formula & symmetry & system & lab value & functional & remark & formation enthalpy [eV per atom] \\
\hline
ScGe2BiS5 & R3m & - & - & r2SCAN+rVV10 & - & -0.82 \\
AuK2Cs3P2 & R-3m & - & - & HSE06 hybrid DFT & - & -0.34 \\
AuCuTl2I6 & I4/mmm & - & - & HSE06 hybrid DFT & - & -0.42 \\
RhCo3 & P-6m2 & - & - & DFT (PBEsol) & - & 0.06 \\
AlPtW6 & Pm-3 & - & - & r2SCAN+rVV10 & doubtful: it includes the strain energy of another functional's geometry & -0.05 \\
Lu5Se4O & I4/mmm & - & - & WC & doubtful: it includes the strain energy of another functional's geometry & -1.81 \\
ordered Mn8Si0.5Ge0.5 & C2/m & - & - & AM05 & - & -0.12 \\
Pb5Ge3O8 & I4mm & - & - & SevenNet-l3i5 (machine-learned potential) & - & -1.11 \\
ZrHfMg2N4 & P2/m & - & - & rev-vdW-DF2 & doubtful: it includes the strain energy of another functional's geometry & -1.62 \\
Na2SiSe3 & Cmc2_1 & - & - & r2SCAN meta-GGA & - & -0.98 \\
BiO2 & P42/mnm & started as rutile & - & MS-B86bl & - & -0.78 \\
Cd2MgS3 & I4/mmm & - & - & r2SCAN meta-GGA & - & -1.01 \\
L12 Pt3Zr & - & - & Pt3Zr (P63/mmc): formation enthalpy -552 kJ/mol, or -1.43 eV/atom (298 K) & SevenNet-l3i5 (machine-learned potential) & - & -1.02 \\
KSbBr4 & C2/m & - & - & SevenNet-0+D3(BJ) (machine-learned potential) & - & -1.25 \\
BaRuPF & P4/nmm & - & - & HSE06 hybrid DFT & doubtful: it includes the strain energy of another functional's geometry & -2.20 \\
Pd6AgAl2 & Fmmm & - & - & vdW-DF2 & doubtful: it includes the strain energy of another functional's geometry & -0.35 \\
CZGS & Aem2 & - & - & DFT (PBEsol) & - & -0.48 \\
Mg3Hg3Se5Te & P3m1 & - & - & DFT-LDA & doubtful: it includes the strain energy of another functional's geometry & -0.70 \\
Zn2CoGe & P6_3/mmc & - & - & r2SCAN meta-GGA & - & -0.07 \\
MgGeSbAs & Ama2 & ordered, space group C2, 58% unlike pairs & - & r2SCAN meta-GGA & - & -0.17 \\
Zr3Pt2Si4 & C2/m & - & - & r2SCAN meta-GGA & - & -1.00 \\
C5H10N2Se2 & C2/c & - & - & rVV10 & - & -0.03 \\
Pt2LaGeSb & P4/nmm & - & - & OFR2 & doubtful: it includes the strain energy of another functional's geometry & -0.99 \\
ZnCsAs3O6 & R3 & - & - & r2SCAN meta-GGA & - & -1.45 \\